{"formula": "amorphous Ga-Zn oxide (Ga:Zn = 1:5)", "case": "Zn atom (neighbours O at 1.87, 1.90 and 2.17 Å; H at 1.62 Å; nearest metal Zn at 2.95 Å; 1.62 Å from the defect) at an O vacancy holding one H (charge +1; as H on metal; the missing O was bonded to 1 Ga and 2 Zn; nearest metals Zn at 1.7 Å, Zn at 1.8 Å, Ga at 2.9 Å, Zn at 3.0 Å and Zn at 3.5 Å)", "xc": "r2SCAN ΔSCF", "remark": "not checked against measurements; a learned potential made the glass; without the cell's charged background, about 0.2 eV higher per unit of positive charge", "Zn 2p XPS binding energy shift vs. the mean over Zn atoms in the defect-free film [eV]": -0.06}
{"formula": "a-InZnO (In:Zn = 1:2)", "case": "Zn atom (neighbours O at 1.95, 2.01, 2.18 and 2.44 Å; H at 1.63 Å; nearest metal Zn at 2.65 Å; 1.63 Å from the defect) at interstitial H (charge -1; as H on metal; nearest metals Zn at 1.6 Å, Zn at 1.7 Å, In at 2.8 Å, Zn at 2.8 Å and Zn at 3.3 Å)", "xc": "HSE06 ΔSCF on r2SCAN geometries", "remark": "not checked against measurements; a learned potential made the glass; usually not the lowest form at this charge; without the cell's charged background, about 0.2 eV higher per unit of positive charge", "Zn 2p XPS binding energy shift vs. the mean over Zn atoms in the defect-free film [eV]": 0.43}